DFT results

tetragonal CuAl2(211) on top of cubic GaP(100) by r2SCAN+rVV10 -> shortest distance across 2.27 Å, interface dipole -1.79 eV
Fm-3m Al(110) on Pnma Li3PO4(100) by r2SCAN+rVV10 -> shortest distance across 1.99 Å, interface dipole 2.00 eV